Computed values

[rev-vdW-DF2//r²SCAN+rVV10] initially unpassivated, dimerized diamond (100) in the symmetric (2×1) structure, after adsorbing 23.7 oxygen atoms per nm², removal of one surface atom as CO2(g), 1.01 nm² cell (remark: not checked against measurements; a rebuilt layer, which a real surface needn't reach; an upper bound; r2SCAN+rVV10's magnetism here may be an artefact): energy required for removal at the least strongly held site found, any ligands being taken from the surface = 1.02 eV
[RPBE//r²SCAN+rVV10] initially bare CoSi2(111), ending in a Si-Co-Si trilayer, after adsorbing 16.4 H per nm², removal of one surface atom as CoH(g), 1.10 nm² cell (remark: not checked against measurements; an upper bound): energy required for removal at the least strongly held site found, any ligands being taken from the surface = 4.72 eV
[r²SCAN+rVV10] F adsorbed on clean Cu(110), coverage 16.7 nm⁻², removal of one surface atom as CuF2(g), 0.72 nm² cell (remark: not checked against measurements; a rebuilt layer, which a real surface needn't reach; an upper bound): energy required for removal at the least strongly held site found, any ligands being taken from the surface = 3.25 eV
[r²SCAN+rVV10] initially bare Si(100), with buckled dimers (p(2×2)), after adsorbing 6.8 HBr per nm², removal of one surface atom as SiBr4(g), 1.18 nm² cell (remark: not checked against measurements; a rebuilt layer, which a real surface needn't reach; an upper bound): energy required for removal at the least strongly held site found, any ligands being taken from the surface = 2.93 eV